r²SCAN predicts that Fe_Ga at the Sb core of the 90° Shockley partial dislocation in Ga1 Sb1 in F-43m (Burgers vector 1/6⟨112⟩, line along ⟨110⟩, glide plane (111), core structure: glide set, with the double-period reconstruction, one defect per 17.3 Å of line) (remark: not checked against measurements) has a thermodynamically stable defect charge state at the core, midgap Fermi level of -1 e, an equilibrium charge state q in the bulk for EF = E_VBM + Eg/2 of -1 e and a (0/-1) transition level above the bulk valence band maximum for the defect in bulk material of 0.12 eV. RPBE-D3//r²SCAN+rVV10 predicts that Ti(NMe2)4 adsorbed on bare rutile TiO2(110) (coverage 0.87 per nm², intact) (remark: not checked against measurements; partly dissociated, with a bond stretched by over 18%; depends on the slab's thickness; at best metastable, as a reacted form is lower in r2SCAN+rVV10) has an adsorption energy (negative if bound) of -1.35 eV. HSE06 on r²SCAN geometries predicts that an O atom (bonded to 2 Ga and 2 Zn; 2.77 Å from the defect) at an O vacancy with one H 4.0 Å away (charge -1; as H on metal; the missing O was bonded to 2 Ga and 2 Zn; the metals nearest to the vacant site are Ga at 1.3 Å, Zn at 1.8 Å, Zn at 2.1 Å, Zn at 3.2 Å and Zn at 3.4 Å) in amorphous Ga-Zn oxide (Ga:Zn = 1:1) (remark: such values missed their lab check; a learned potential made the glass; metals trap two of the electrons) has a C_Q (e²qQ/h) of ¹⁷O of -3.25 MHz. HSE06 predicts that a Si dangling bond (backed by two Si and one Ge, a model of the Pb1 centre) near the interface of SiO2 on Si0.5Ge0.5(001) with the in-plane lattice parameter of the Si0.5Ge0.5 fixed to that of Si (1.0 Å into the Si0.5Ge0.5 from interface 1, total charge -1, reaction: Si-H → bare Si + H in a nearby bond) (remark: one path at one site in one model; the bonds that change differ from those named; this method missed its lab check) has an energy of the transition state relative to the neutral passivated site alone and an electron at the conduction edge of Si0.5Ge0.5 of 2.38 eV and an energy of the final state relative to the neutral passivated site alone and an electron at the conduction edge of Si0.5Ge0.5 of 2.07 eV. one-shot HSE06 on r²SCAN+rVV10 orbitals and geometries predicts that an isolated Al2O3(100) slab of 6 cation layers built from the θ phase (C2/m) (1 × (O → 2 Cl) on every face per 33 Å² cell, 2×1 surface cell, indices w.r.t. the 11.8 × 2.9 × 5.6 Å cell) (remark: not checked against measurements; the k-mesh can miss a band edge) has an energy from the valence band maximum to the vacuum level (average of both surfaces) of 9.04 eV, an Eea averaged over the two sides of 3.88 eV and a calculated band gap (counting any surface states) of 5.17 eV. TASK gives an N vacancy near the interface of SiO2 on the polar faces of GaN (3.2 Å inside GaN from its N-polar (000-1) interface with SiO2 (interface 2), bonded to 4 Ga) (remark: one site in one model; a metastable level in HSE06; not converged with the cell's size; the same calculation in HSE06 missed its lab check) a (+3/+2) charge transition level above the VBM of GaN of 0.47 eV and a (+2/+1) charge transition level above the VBM of GaN of 0.54 eV. HSE06 on r²SCAN geometries gives a Ga atom (bonded to 4 O; 3.92 Å from the defect) at two interstitial H from a split H2 (charge 0; as one H on metal and a hydroxyl; the metals nearest to either H are Zn at 1.7 Å, Zn at 1.7 Å, Zn at 2.3 Å, Ga at 2.4 Å and Ga at 2.6 Å) in low-density amorphous structure of InGaZnO4 at 5.53 grams per cubic centimetre (remark: such values missed their lab check; a learned potential made the glass) a ⁷¹Ga C_Q of -15.1 MHz. DD-PBE0 on r²SCAN geometries predicts that an added Ag atom in a-AlN (q = +1, cell-to-cell mean) (remark: not checked against measurements; a learned potential made the glass; a lower path may be missing) has a migration energy barrier to a distance of 10 Å, referenced to the lowest site of 2.83 eV. ωB97M-V/SMD//B3LYP-D4 gives the reaction of HF with Zr(OH)3–OZr(OH)3 (model compound for ZrO2) that cleaves the Zr–O linkage in aqueous solution (with 6 extra explicit water molecules and 1 M etchant, route where the new group first attaches to the metal) (remark: this method missed its lab check; the vibrations don't confirm a saddle; includes the metal's uptake of water; the metal may hold too few waters; forms with a further bridge, which can be much lower, were left out) a Gibbs free energy change at 25 °C on going from the separated reactants to transition state 4 (breaking of the Zr-O bond) of -93.7 kJ mol⁻¹. PBEsol on r²SCAN geometries gives substitutional Sb on the Ir site in amorphous Ir45Ta55 (mean value over the sites sampled) (remark: not checked against measurements; a learned potential made the glass; only 2 sites gave a value; sites were chosen for an easy hop of the host's atom) an E_bind to an adjacent Ir vacancy (> 0 for attraction) of 0.27 eV and an Em into a neighbouring V_Ir of 0.39 eV. G0W0@ωB97X-D3(BJ)//ωB97X-D3(BJ) gives gaseous Zr(MeCp)2Me(OMe) (name: methoxo(methyl)bis(methylcyclopentadienyl)zirconium) (remark: not checked against measurements) a binding energy of occupied level 25, counted from the highest, with levels of like energy grouped of 26.8 eV, a binding energy of occupied level 26, counted from the highest, with levels of like energy grouped of 29.2 eV and a binding energy of occupied level 27, counted from the highest, with levels of like energy grouped of 35.8 eV. r²SCAN predicts that the nitrogen-vacancy–fluorine complex near the interface of Al2O3-capped GaN(0001) (0.9 Å inside GaN from interface 2, Al2O3/GaN on the (000-1) N face) (remark: one site in one model; not checked against measurements) has a F binding energy, interstitial reference 5.1 Å into the GaN (positive = bound), EF at the GaN midgap of 4.70 eV and an Eb (positive = bound) vs. F_i at 5.1 Å depth in GaN, EF = E_CBM of GaN of 2.82 eV.